crystal  space group  functional  magnetization M [Bohr magnetons per atom]
NaPt3O6  #65  PBEsol  0.00